According to LAK + a Boltzmann-Landauer line model, a polycrystalline Au (fcc) line with a 1 nm nonconducting liner (trench twice as deep as wide, 295 K, diffuse walls, grain length a third of the conductor's width) (remark: not checked against measurements; some of the line model's inputs missed their lab checks; the functionals differ widely on the bulk resistivity; the grain boundaries' resistance may not be converged; the grain boundaries' resistance may depend on the cell) has a R_line per unit length at trench CD = 12 nm of 763 Ω/μm.